a free-standing (011) film of 8 cation layers cut from polar orthorhombic (Pca21) HfO2, polar axis c, with 1 H2O taken up on each face and 1 × (H⁺ taken off on the positive face and H⁺ added on the negative face) per 37 Å² cell | r²SCAN on r²SCAN+rVV10 geometries (remark: not checked against measurements; sensitive to the arrangement of H) | vacuum level at the polarization's positive face minus that at its negative face 0.35 eV
slab model of the orthorhombic Pca21 Hf0.5Zr0.5O2 (001) surface (free-standing, 12 cation layers), [001] polar axis, Hf and Zr on alternating atomic planes, adsorption of 2 H2O per face plus transfer of 1 H⁺ from the positive to the negative face in each 26 Å² cell | r²SCAN on r²SCAN+rVV10 geometries (remark: not checked against measurements; sensitive to the arrangement of H) | vacuum level at the polarization's positive face minus that at its negative face 0.99 eV
slab model of the orthorhombic Pca21 ZrO2 (001) surface (free-standing, 12 cation layers), polar c axis, OH⁻ groups added to the positive face and H⁺ ions to the negative face, 1 of each per 27 Å² surface cell | PBEsol on r²SCAN+rVV10 geometries (remark: not checked against measurements; sensitive to the arrangement of H) | vacuum level at the polarization's positive face minus that at its negative face 0.31 eV